{"formula": "gaseous CoF4⁺", "case": "septet, cation of: cobalt tetrafluoride", "xc": "PBE0-D3(BJ)//ωB97X-D3(BJ)", "remark": "a ground state's spin is unsure", "electronic energy of the singlet relative to the septet [eV]": 0.37}